According to HSE06 on r²SCAN geometries, a Ga atom (bonded to 4 O; 3.03 Å from the defect) at interstitial H (charge -1; as H on metal; nearest metals Zn at 1.8 Å, In at 1.9 Å, Zn at 2.8 Å, Ga at 3.0 Å and Zn at 3.2 Å) in amorphous In-Ga-Zn oxide (In:Ga:Zn = 1:2:1) (remark: such values missed their lab check; a learned potential made the glass; usually not the lowest form at this charge; includes a lasting rearrangement of the glass) has a quadrupole coupling C_Q of ⁷¹Ga of 39.1 MHz.